Computed values

transition-state theory on rev-vdW-DF2//r2SCAN+rVV10 gives the reaction MoO2Cl2 → MoOCl2* + O* on Ru(0001), with a quarter layer of O in hcp hollows (2×2) (1.01 nm² cell, gas at 10 Pa) (remark: this method missed its lab check on sticking probabilities; a higher saddle may lie on the way; the product can fall back, so it assumes a further step that takes 1 s; with estimated vibrations) a log10 of the site-normalized net reaction rate in s⁻¹ at 150 °C, with competing channels neglected of -4.5, a log10 of the site-normalized net reaction rate in s⁻¹ at 250 °C, with competing channels neglected of -3.5, a log10 of the site-normalized net reaction rate in s⁻¹ at 350 °C, with competing channels neglected of -2.9 and a log10 of the site-normalized net reaction rate in s⁻¹ at 450 °C, with competing channels neglected of -3.1.
transition-state theory on ωB97M-V//r2SCAN+rVV10 predicts that the reaction O-H* + Si(nBu)(OH)3 → O-Si(nBu)(OH)2* + H2O (Si(nBu)(OH)3 = butyltrihydroxysilane) on methyl-functionalized amorphous SiO2 (model of SiOCH) with 2.8 Si-CH3/nm² and 1.4 OH/nm² (1.45 nm² supercell, gas pressure 10 Pa) (remark: r2SCAN+rVV10 missed its lab check on sticking probabilities; one patch of a glass that a learned potential made; the slab may have a lower form; with estimated vibrations) has a log10 of the site-normalized net reaction rate in s⁻¹ at 150 °C, with competing channels neglected of -6.8, a log10 of the site-normalized net reaction rate in s⁻¹ at 250 °C, with competing channels neglected of -6.1, a log10 of the site-normalized net reaction rate in s⁻¹ at 350 °C, with competing channels neglected of -5.7 and a log10 of the site-normalized net reaction rate in s⁻¹ at 450 °C, with competing channels neglected of -5.3.